{"formula": "Ru2AlSi", "sg": "P4/mmm", "case": "(110) surface, 6.2 Å film", "xc": "r2SCAN", "mean distance to the closest neighbouring atom [Å]": 2.499, "slab thickness between the outermost nuclei [Å]": 4.167, "shortest interatomic distance [Å]": 2.462}